Simulation summary

AlNi5 [P2/m] by r2SCAN (remark: the magnetic order is undecided) => maximum local moment m_max 0.83 μ_B, saturation magnetization 0.00 T, abs(P(E_F)) 0.0 %, energetic preference for ferromagnetism over the lowest-lying alternative ordering -1 meV per magnetic atom